crystal & symmetry & system & method & remark & result \\
\hline
zinc oxide (ZnO) & #186 & WZ, hydrostatic tensile loading & DFT (r2SCAN) & - & deformation energy at mean linear strain εm = 0.8% 3.3 meV per atom; deformation energy at mean linear strain εm = 2% 19.2 meV per atom; deformation energy at mean linear strain εm = 4% 70.8 meV per atom; deformation energy at mean linear strain εm = 6% 148.8 meV per atom; deformation energy at mean linear strain εm = 8% 247.9 meV per atom; deformation energy at mean linear strain εm = 10% 363.7 meV per atom \\
beta-Ga2O3 & C2/m & Pt on Ga's site, charge 0, spin 1/2, on the Ga site with 6 O at a mean 2.00 Å, about C1 symmetry, nucleus: O with 2 Ga at 1.81 to 1.89 Å and 1 Pt at 2.23 Å, 2.23 Å from the atom with the most spin & DD-PBE0 on HSE06 geometries & - & isotropic hyperfine interaction with the oxygen-17 nucleus -114 MHz; axial component of the ¹⁷O hyperfine tensor, (A∥ − A_iso)/2 -26.4 MHz; nuclear quadrupole coupling constant of ¹⁷O 4.86 MHz; Voronoi spin population of the atom 0.161 electrons \\
(0001) facet of Ti5Si3, Si/Ti-terminated, with adsorbed NO & - & periodic surface cell of 1.44 square nanometres & rev-vdW-DF2 & not checked against measurements & coverage-averaged adsorption energy at 2.1/nm², per adsorbate, negative when stable -4.63 eV; coverage-averaged adsorption energy at 2.8/nm², per adsorbate, negative when stable -4.12 eV; coverage-averaged adsorption energy at 3.5/nm², per adsorbate, negative when stable -3.83 eV \\
CH2CHCH2 on the Al-terminated (100) surface of NiAl & - & - & r2SCAN+rVV10//rev-vdW-DF2 & the same calculation in rev-vdW-DF2 missed its lab check & E_form using CH4 gas and H2 gas as references 1.59 eV \\
hydroxylated α-Al2O3(0001) (15.3 bridging OH/nm²) & - & band of the antisymmetric Al-C stretch of CH3 bonded to Al (one mode per cell) at the reacting site after the step O-SiMe3* + AlMe3 → O-AlMe2* + SiMe4 (earlier: SiMe3(NMe2) binds at O-H and loses NMe2 as HNMe2), slab model with a cell area of 1.4 nm² & DFT-PBEsol & not checked against measurements; the product may have lower forms; less sure, as it couples to atoms that were held; rough, from few k-points & in-plane IR intensity per cell (x + y) 6.0 km/mol \\
Al vacancy in the near-interface region of SiO2 on polar-face Al0.25Ga0.75N & - & Al0.25Ga0.75N side of interface 1 (metal face (0001), against SiO2), 3.1 Å deep, coordinated by 4 N & hybrid DFT (HSE06) & one site in one model; a metastable level; a broken-symmetry spin state; this method missed its lab check & E(+1/0) − EV, with EV of Al0.25Ga0.75N 0.79 eV; CTL (+1/0) depth below the Al0.25Ga0.75N CBM 2.93 eV; thermodynamic charge-state transition energy (+1/0) measured from the valence band top of amorphous SiO2 1.73 eV; (+1/0) charge transition level below the CBM of amorphous SiO2 5.75 eV \\
α-gallium nitride & - & substitutional indium on the gallium site complexed with a nitrogen vacancy defect (In_Ga–v_N), most stable configuration of each charge state & DD-r2SCAN & not checked against measurements & charge-state +1 relaxation volume, Fermi level pinned to the valence band edge 4.6 Å^3; relaxation volume of the defect with charge +1, electron chemical potential at the CBM 10.6 Å^3; change in formation energy per unit tensile biaxial strain in the (001) plane for charge state +1 with the Fermi level at the valence band maximum -97 meV/%; strain sensitivity of the defect formation energy under [100] uniaxial tensile stress, signed minimum over orientations (q = +1, Fermi level at VBM) -56 meV/%; max. dE_f/dε over orientations (uniaxial stress ∥ [100], tensile ε > 0, q = +1, EF = E_VBM) -21 meV/% \\
bare β-Si3N4(0001) & - & Si atom (bonded to H and 3 C) of intact adsorbed SiHMe3, coverage 0.67 per nm² & r2SCAN on r2SCAN+rVV10 geometries & the surface is metastable, as it has a lower form; at best metastable, as a reacted form is lower & ground-state QTAIM charge of Si 2.74 e; Bader charge of Si with the core hole (hole charge included) 1.74 e; Bader electrons gained by the adsorbate upon core-hole creation (overestimates the charge transfer) 0.20 \\